First-principles data

| formula | space group | functional | result |
|---|---|---|---|
| Ag2 Ba1 La2 Sn2 | R-3m | DFT (r2SCAN) | electrons per atom (filled shells, Ba 5p) 6.0; band centre from the Fermi level (filled shells, Ba 5p) -14.47 eV; electrons per atom (filled shells, La 5d) 2.4; band centre from the Fermi level (filled shells, La 5d) -2.44 eV; electrons per atom (filled shells, La 4f) 0.2; band centre from the Fermi level (filled shells, La 4f) -1.82 eV |
| C24H36CoN2O8 | P1 | r2SCAN+rVV10 | electrons per atom (filled shells, C 2p) 2.8; band centre from the valence band top (filled shells, C 2p) -5.66 eV; electrons per atom (filled shells, O 2p) 4.8; band centre from the valence band top (filled shells, O 2p) -4.76 eV |
| B7 Co12 Hf2 | P-6 | DFT (r2SCAN) | formation energy -0.30 eV/atom |
| Co1 La2 N1 Zn1 | P4/mmm | DFT (r2SCAN) | mean Bader charge (La) 1.35 e; mean Bader charge (Co) -0.02 e; mean Bader charge (Zn) -1.09 e; mean Bader charge (N) -1.60 e |
| Sr2Ag7Al3 | P2/m | DFT (r2SCAN) | states at the Fermi level per eV per atom of its element (Sr 4d) 0.61; states at the Fermi level per eV per atom of its element (Ag 4d) 0.055; states at the Fermi level per eV per atom of its element (Al 3p) 0.59 |
| Eu1 F5 Lu1 | C2/c | DFT (r2SCAN) | energy above hull 0.0 meV/atom; cohesive energy 5.84 eV/atom; density 7.57 g/cm³ |
| TlNbTeO6 | Ima2 | DFT (r2SCAN) | mean electron effective mass 1.30 m_e |
| Ba1 Ca1 P2 Zn1 | Cmc21 | r2SCAN+rVV10 | nearest neighbours (Zn–P) 2.34 Å; nearest neighbours (Ca–P) 2.93 Å; nearest neighbours (Ba–P) 3.19 Å |
| BaPdSi3 | I4mm | DFT (r2SCAN) | mean Bader basin volume (Ba) 23.4 Å³; mean Bader basin volume (Pd) 21.4 Å³; mean Bader basin volume (Si) 18.3 Å³ |
| In1 Nb1 Rh2 | I4/mmm | DFT (r2SCAN) | shear modulus 72.6 GPa; Young's modulus 195 GPa; Poisson ratio 0.35; density 10.7 g/cm³; hydrostatic bulk modulus 210 GPa; universal anisotropy index 1.2 |
| Ni1 O1 Pd1 | P4/mmm | DFT (r2SCAN) | largest spin moment within a sphere 1.24 μB |
| Cs1 F3 Na1 | C2/m | r2SCAN shifted to the HSE06 gap | computed onset above band gap 0.05 eV; onset of direct absorption at 10 per μm 2.66 eV; direct absorption at 589 nm 0.00 per μm; efficiency of an ideal solar cell 0.5 μm thick by direct absorption 9.3 % |
| Ba6 Co25 S27 | P-1 | DFT (r2SCAN) | mean Bader charge (Ba) 1.49 e; mean Bader charge (Co) 0.72 e; mean Bader charge (S) -0.99 e |
| Al1 La2 O6 Rh1 | Fm-3m | DFT (r2SCAN) | distance to the next valence band 0.00 eV |
| Mg2CuGa | P21/m | DFT (r2SCAN) | mean Bader charge (Mg) 1.51 e; mean Bader charge (Cu) -1.61 e; mean Bader charge (Ga) -1.42 e |
| Ag1 Cl1 O4 Pb4 | P4/n | r2SCAN+rVV10 | quadrupole coupling size (O) 2.08 MHz; highest NQR line (O) 0.620 MHz; field gradient Vzz (Cl) 5.92 ×10²¹ V/m²; field gradient's asymmetry (Cl) 0.00; quadrupole coupling size (Cl) 11.7 MHz; highest NQR line (Cl) 5.84 MHz |